Calculated properties

ScRh₄In₃ (space group Pmmm), -1.5% strain applied along the [010] axis | CHGNet 0.3.0 (machine-learned potential) | strain energy 0.639 meV atom⁻¹ | uniaxial stress (tension positive) -0.734 GPa
Y₂NiAl₄Ge₂ (space group I4/mmm), (110) plane strained biaxially by -3.6% | PET-OMat-S (machine-learned potential) | strain energy 33.33 meV atom⁻¹ | average in-plane stress (σ_xx + σ_yy)/2 (tensile > 0) -8.592 GPa
Mn₅Fe₂Ni₇ (space group P4/mmm), (001) plane strained biaxially by +2.4% | MEAM (force field) | strain energy 3.881 meV atom⁻¹ | average in-plane stress (σ_xx + σ_yy)/2 (tensile > 0) 2.270 GPa
Cu₂HgSnTe₄ (space group I4̄2m), (100) plane strained biaxially by +1.5% | optPBE-vdW | strain energy 1.918 meV atom⁻¹ | average in-plane stress (σ_xx + σ_yy)/2 (tensile > 0) 0.657 GPa
TiSn₃S₈ (space group R3̄m), biaxially strained by +2% in the (112̄0) plane, cell otherwise fixed | r2SCAN meta-GGA | strain energy 5.803 meV atom⁻¹ | average in-plane stress (σ_xx + σ_yy)/2 (tensile > 0) 2.093 GPa
MnFe₂PtNi₂ (space group P4mm), (001) plane strained biaxially by +2% | MACE-MPA-0 (machine-learned potential) | strain energy 3.848 meV atom⁻¹ | average in-plane stress (σ_xx + σ_yy)/2 (tensile > 0) 2.187 GPa
Zr₂GeC MAX phase (space group P6₃/mmc), biaxially strained by +2.25% in the (0001) plane, cell otherwise fixed | PET-OMAD-S (machine-learned potential) | strain energy 15.97 meV atom⁻¹ | average in-plane stress (σ_xx + σ_yy)/2 (tensile > 0) 6.724 GPa
W₄Mo₃ (space group R3̄m), (0001) plane strained biaxially by +1.2% | EAM (force field) | strain energy 7.166 meV atom⁻¹ | average in-plane stress (σ_xx + σ_yy)/2 (tensile > 0) 5.979 GPa
Cu7Sn3 (space group C2/m), +1.5% uniaxial strain along [001] | PET-OMat-S (machine-learned potential) | strain energy 0.331 meV atom⁻¹ | uniaxial stress (tension positive) 0.416 GPa
YOI (space group R3̄m), (0001) plane strained biaxially by -1.2% | SevenNet-l3i5+D3(BJ) (machine-learned potential) | strain energy 2.704 meV atom⁻¹ | average in-plane stress (σ_xx + σ_yy)/2 (tensile > 0) -1.606 GPa
In₄Te₂SeS (space group R3m), biaxially strained by +2.25% in the (0001) plane, cell otherwise fixed | DFT-LDA | strain energy 7.812 meV atom⁻¹ | average in-plane stress (σ_xx + σ_yy)/2 (tensile > 0) 1.745 GPa
NaCaLuH6 (space group P-6), +1.6% biaxial strain in the (11-20) plane | GGA-PBEsol | strain energy 1.698 meV atom⁻¹ | average in-plane stress (σ_xx + σ_yy)/2 (tensile > 0) 1.909 GPa
SnGeSi₆ (space group I4̄), (100) plane strained biaxially by -1.2% | MACE-MPA-0 (machine-learned potential) | strain energy 2.493 meV atom⁻¹ | average in-plane stress (σ_xx + σ_yy)/2 (tensile > 0) -1.472 GPa
ScHfTaO6 (space group P-31c), -1.5% biaxial strain in the (0001) plane | PET-OMat-S (machine-learned potential) | strain energy 6.610 meV atom⁻¹ | average in-plane stress (σ_xx + σ_yy)/2 (tensile > 0) -5.764 GPa
Ti₃MoAl₂ (space group P3̄m1), -0.75% strain applied along the [0001] axis | GGA-PBEsol | strain energy 0.696 meV atom⁻¹ | uniaxial stress (tension positive) -1.849 GPa
Cd₅S₄Se (space group I4/m), -2% strain applied along the [001] axis | vdW-DF-C09 | strain energy 3.709 meV atom⁻¹ | uniaxial stress (tension positive) -2.996 GPa
Mn₂SnPb₃ (space group Fmm2), biaxially strained by +2.4% in the (001) plane, cell otherwise fixed | GGA-PBEsol (remark: doubtful) | strain energy 9.583 meV atom⁻¹
TaTi (space group P4/nmm), (100) plane strained biaxially by +1.5% | EAM (force field) | strain energy 3.040 meV atom⁻¹ | average in-plane stress (σ_xx + σ_yy)/2 (tensile > 0) 1.836 GPa
Y₄CoCuS₂ (space group Amm2), (001) plane strained biaxially by -1.5% | SevenNet-0 (machine-learned potential) | strain energy 4.046 meV atom⁻¹ | average in-plane stress (σ_xx + σ_yy)/2 (tensile > 0) -2.119 GPa
TaNb₅C₆ (space group R32), (0001) plane strained biaxially by -1.5% | PET-MAD-S 1.6 (machine-learned potential) | strain energy 12.62 meV atom⁻¹ | average in-plane stress (σ_xx + σ_yy)/2 (tensile > 0) -10.85 GPa
BaAs₃ (space group C2/m), -1% strain applied along the [001] axis | PET-OMAD-S (machine-learned potential) | strain energy 0.423 meV atom⁻¹ | uniaxial stress (tension positive) -0.499 GPa
RuSn₂ (space group I4/mcm), -1.6% strain applied along the [100] axis | PET-OMat-S (machine-learned potential) | strain energy 2.307 meV atom⁻¹ | uniaxial stress (tension positive) -2.358 GPa
Sc₃TaCo₄ (space group P4/mmm), (001) plane strained biaxially by +2% | MACE-MPA-0 (machine-learned potential) | strain energy 9.821 meV atom⁻¹ | average in-plane stress (σ_xx + σ_yy)/2 (tensile > 0) 5.172 GPa
SrLaCuS₃ (space group Cmcm), +1.6% strain applied along the [010] axis | PET-OMAD-S (machine-learned potential) | strain energy 0.748 meV atom⁻¹ | uniaxial stress (tension positive) 0.673 GPa
Co₇Sn (space group Fm3̄m), +1.6% strain applied along the [110] axis | MACE-MPA-0 (machine-learned potential) | strain energy 1.904 meV atom⁻¹ | uniaxial stress (tension positive) 3.057 GPa
NaCu₂VS₄ (space group P4̄2m), +2.4% strain applied along the [110] axis | GGA-PBEsol | strain energy 1.931 meV atom⁻¹ | uniaxial stress (tension positive) 1.140 GPa
Co₃CuNi₄ (space group Cm), (001) plane strained biaxially by -1.5% | MACE-MPA-0 (machine-learned potential) | strain energy 6.694 meV atom⁻¹ | average in-plane stress (σ_xx + σ_yy)/2 (tensile > 0) -6.651 GPa
Ga3Al2AsNP3 (space group C2221), +1.5% biaxial strain in the (001) plane | PET-MAD-S 1.6 (machine-learned potential) | strain energy 3.820 meV atom⁻¹ | average in-plane stress (σ_xx + σ_yy)/2 (tensile > 0) 2.158 GPa
CuScSeTe (space group R3m), -4.5% [112̄0] uniaxial strain, lateral dimensions fixed | GGA-PBEsol | strain energy 14.15 meV atom⁻¹ | uniaxial stress (tension positive) -3.598 GPa
famatinite-type In₃GaAs₄ (space group I4̄2m), +3% [001] uniaxial strain, lateral dimensions fixed | BEEF-vdW | strain energy 5.511 meV atom⁻¹ | uniaxial stress (tension positive) 2.069 GPa
YSc₂In₂N₅ (space group R3m), +1.5% [0001] uniaxial strain, lateral dimensions fixed | MACE-MPA-0 (machine-learned potential) | strain energy 3.057 meV atom⁻¹ | uniaxial stress (tension positive) 5.063 GPa
Sn₃S (space group Pmm2), (001) plane strained biaxially by +3% | r2SCAN meta-GGA | strain energy 15.93 meV atom⁻¹ | average in-plane stress (σ_xx + σ_yy)/2 (tensile > 0) 2.935 GPa